DFT results

Li4Mg2HgTl (space group P-4m2) was studied in DFT (r2SCAN), where its field gradient Vzz (Hg) equals 0.51 ×10²¹ V/m² and its field gradient's asymmetry (Hg) equals 0.00.
tetragonal PdPt2Zn4 (space group I4/mmm, No. 139) was studied in DFT (r2SCAN), where its field gradient Vzz (Pt) equals -14.6 ×10²¹ V/m² and its field gradient's asymmetry (Pt) equals 0.56.
Within DFT (r2SCAN), tetragonal HgPPd5 (space group P4/mmm, No. 123) is found to have a field gradient Vzz (Hg) of 0.72 ×10²¹ V/m², a field gradient's asymmetry (Hg) of 0.00, a quadrupole coupling size (Hg) of 6.77 MHz and a highest NQR line (Hg) of 3.38 MHz.
tetragonal CaIrSn (space group P4/nmm, No. 129) was studied in r²SCAN+rVV10, where its field gradient Vzz (Ir) equals 2.28 ×10²¹ V/m² and its field gradient's asymmetry (Ir) equals 0.00.
Ag2HgSnTe3S (space group Cm) was studied in r²SCAN+rVV10, where its field gradient Vzz (Hg) equals 19.1 ×10²¹ V/m², its field gradient's asymmetry (Hg) equals 0.16, its quadrupole coupling size (Hg) equals 179 MHz and its highest NQR line (Hg) equals 89.8 MHz.
monoclinic CdCl6Ir (space group C2, No. 5) was studied in r²SCAN+rVV10, where its field gradient Vzz (Ir) equals 11.4 ×10²¹ V/m², its field gradient's asymmetry (Ir) equals 0.02, its quadrupole coupling size (Ir) equals 225 MHz and its highest NQR line (Ir) equals 112 MHz.
Within DFT (r2SCAN), orthorhombic AuCa2 (space group Pnma, No. 62) is found to have a field gradient Vzz (Au) of -6.95 ×10²¹ V/m², a field gradient's asymmetry (Au) of 0.01, a quadrupole coupling size (Au) of 92.0 MHz and a highest NQR line (Au) of 46.0 MHz.
Within DFT (r2SCAN), orthorhombic CGdOs2P (space group Cmcm, No. 63) is found to have a field gradient Vzz (Os) of -7.93 ×10²¹ V/m² and a field gradient's asymmetry (Os) of 0.38.
orthorhombic Au2Ga9In3 (space group Immm, No. 71) was studied in DFT (r2SCAN), where its field gradient Vzz (Au) equals 14.0 ×10²¹ V/m², its field gradient's asymmetry (Au) equals 0.15, its quadrupole coupling size (Au) equals 185 MHz and its highest NQR line (Au) equals 93.0 MHz.
orthorhombic CaIn5PdPt (space group Imm2, No. 44) was studied in DFT (r2SCAN), where its field gradient Vzz (Pt) equals 7.08 ×10²¹ V/m² and its field gradient's asymmetry (Pt) equals 0.20.
tetragonal AuCu2Pd5 (space group I4/mmm, No. 139) was studied in DFT (r2SCAN), where its field gradient Vzz (Au) equals -4.57 ×10²¹ V/m², its field gradient's asymmetry (Au) equals 0.00, its quadrupole coupling size (Au) equals 60.4 MHz and its highest NQR line (Au) equals 30.2 MHz.
tetragonal AuIn2Sc (space group I4/mmm, No. 139) was studied in DFT (r2SCAN), where its field gradient Vzz (Au) equals -3.78 ×10²¹ V/m² and its field gradient's asymmetry (Au) equals 0.00.